Calculated properties

formula; symmetry; case; theory; remark; result
Fe5CaSr4O15; P4/m; -; r2SCAN+U; -; "log moment slope with log volume 0.25; hydrostatic bulk modulus 166 GPa"
BaGa7; C2/m; -; r²SCAN; -; "width of hyperbolic range 0.00 eV; mean interband ε2 from 800 to 2500 nm 56"
ScNi2Ag; P4/mmm; -; r²SCAN; -; "interband ε2 (3 eV) 19; interband ε2 (5 eV) 4.7"
Ir4ZnAl3; R-3m; -; r²SCAN; -; resistivity times mean free path along worst axis 20.0 ×10⁻¹⁶ Ω m²
Nb5Si3B; P63/mcm; -; r²SCAN; -; mean interband ε2 from 800 to 2500 nm 46
Cu17Ca7O24; Pm; -; r²SCAN; -; "hole mass (along b) 0.42 m_e; hole mass (at 5° from the normal to the ab plane) 13 m_e; hole mass (at 5° from a) 38 m_e"
AlZnPt; Cmcm; -; r²SCAN; -; "states at Fermi level with spin-orbit coupling 0.28 per eV per atom; cohesive energy with spin-orbit coupling 4.07 eV/atom"
GaNi2Si3; C2221; -; r²SCAN; -; "mean Bader charge (Ni) -0.70 e; mean Bader charge (Ga) 0.53 e; mean Bader charge (Si) 0.29 e"
Ni2Co; P21/m; -; r²SCAN; -; "nearest neighbours (Co–Co) 2.45 Å; nearest neighbours (Co–Ni) 2.45 Å; nearest neighbours (Ni–Ni) 2.45 Å"
Sr2InGa; P4/mmm; -; r²SCAN; -; formation energy -0.47 eV/atom
AuIrCa4; C2/c; -; r²SCAN; -; states at Fermi level with spin-orbit coupling 0.50 per eV per atom
InTa6Sb; Pm-3; 121Sb Mössbauer spectroscopy; r²SCAN; -; "isomer shift against InSb (Sb) 3.62 mm/s; quadrupole coupling (Sb) 0.00 mm/s"
YPt3Sb; I4mm; 121Sb Mössbauer spectrum; r²SCAN; -; "isomer shift against InSb (Sb) 2.03 mm/s; quadrupole coupling (Sb) 5.00 mm/s; field gradient Vzz (Sb) -11.4 ×10²¹ V/m²; field gradient's asymmetry (Sb) 0.00"
CrNa2RbO4; I-42m; -; HSE; -; calculated least direct gap 2.58 eV
Ba3SiN3H; Cmce; -; r2SCAN shifted to the HSE06 gap; -; "refractive index at 589 nm (along a) 2.41; refractive index at 589 nm (along b) 2.55; refractive index at 589 nm (along c) 2.58"
Al15YEr4; R-3m; -; r²SCAN; -; "interband ε2 (3 eV) 21; interband ε2 (5 eV) 7.6"
Co2FeLa; R-3m; -; r²SCAN; metallic, and in good metals electrons carry most of the heat; "bulk over shear modulus 4.07; longitudinal sound speed 4.01 km/s; transverse sound speed 1.72 km/s; mean sound speed 1.95 km/s; Debye temperature 220 K; minimum lattice thermal conductivity 0.60 W/(m K)"
Cu3YO4; Pm-3n; -; r2SCAN+U; -; "electrons per atom (filled shells, Y 4d) 1.2; band centre from the Fermi level (filled shells, Y 4d) -5.26 eV; electrons per atom (filled shells, Cu 3d) 9.4; band centre from the Fermi level (filled shells, Cu 3d) -4.28 eV; electrons per atom (filled shells, O 2p) 5.1; band centre from the Fermi level (filled shells, O 2p) -4.76 eV"
Rb2SBr6; Fm-3m; -; r2SCAN+rVV10; -; bulk modulus 18 GPa
La12MgNi5; Immm; -; r²SCAN; -; "electrons per atom (filled shells, La 5d) 2.3; band centre from the Fermi level (filled shells, La 5d) -1.43 eV; electrons per atom (filled shells, La 4f) 0.1; band centre from the Fermi level (filled shells, La 4f) -1.35 eV; electrons per atom (filled shells, Ni 3d) 8.8; band centre from the Fermi level (filled shells, Ni 3d) -2.14 eV"
PuRbSiSe4; P-1; -; r2SCAN+rVV10; -; formation energy -1.34 eV/atom
PdBaNaF6; C2; -; r²SCAN; -; "field gradient Vzz (Na) 0.58 ×10²¹ V/m²; field gradient's asymmetry (Na) 0.85; quadrupole coupling size (Na) 1.46 MHz; highest NQR line (Na) 0.817 MHz; field gradient Vzz (Ba) -6.27 ×10²¹ V/m²; field gradient's asymmetry (Ba) 0.55"
C12H8O3; P-1; -; r2SCAN+rVV10; -; "gap slope with pressure -104 meV/GPa; calculated gap slope with log volume 1.38 eV; calculated least direct gap slope with log volume 1.16 eV; hydrostatic bulk modulus 13.2 GPa"
Cr4GaZnSe8; F-43m; -; HSE; -; calculated band gap 0.00 eV
SnIrNiLaP; P4/nmm; -; r²SCAN; -; formation energy -0.88 eV/atom
MnHfC; P-62m; -; r²SCAN; metallic, and in good metals electrons carry most of the heat; "bulk over shear modulus 1.52; longitudinal sound speed 6.45 km/s; transverse sound speed 3.82 km/s; mean sound speed 4.23 km/s; Debye temperature 565 K; minimum lattice thermal conductivity 1.6 W/(m K)"
RhFeAs4; P2/m; -; r²SCAN; -; "electrons per atom (filled shells, As 4p) 3.4; band centre from the Fermi level (filled shells, As 4p) -3.78 eV"
InCo4; I4/m; -; r²SCAN; -; "permittivity at 633 nm (ε1) -6.7; permittivity at 633 nm (ε2) 17"
IrNi3Ca2Ge4; P-4m2; -; r²SCAN; -; bulk modulus 117 GPa
Gd3Ni7B2; P63/mmc; -; r²SCAN; -; "resistivity times mean free path along worst axis 25.3 ×10⁻¹⁶ Ω m²; spin polarisation of current 14 %"
NaGe(CO3)(PO4); P21/m; -; r²SCAN; -; "energy above hull 28 meV/atom; cohesive energy 5.20 eV/atom; density 3.12 g/cm³"
CuCoZr4As2; Pm; -; r²SCAN; -; "mean Bader basin volume (Zr) 15.2 Å³; mean Bader basin volume (Co) 18.7 Å³; mean Bader basin volume (Cu) 18.5 Å³; mean Bader basin volume (As) 22.5 Å³"